Simulation summary

Ir1 Li2 Mg1 in F-43m
functional: DFT-r2SCAN
density of states within about 0.2 eV of the Fermi energy: 0.315 states/eV per atom
arithmetic mean of the Voigt and Reuss shear moduli: 26.01 GPa
VRH Young's modulus: 69.22 GPa
energy relative to the I4/mmm phase: -45.54 meV per atom
Poisson's ratio (Hill): 0.331

Ge5SiC4 in R3m
functional: vdW-DF-cx
density of states within about 0.2 eV of the Fermi energy: 0.284 states/eV per atom